Crystal, Theory, Remark, Shortest bond from adsorbate Br to surface Zr [Å], Br-H bond length within the adsorbate [Å]
HBr adsorbed on Si-terminated ZrSi2(021) (axes c < a < b), rev-vdW-DF2, "some starts fell apart, so it may be short-lived", 2.96, 1.48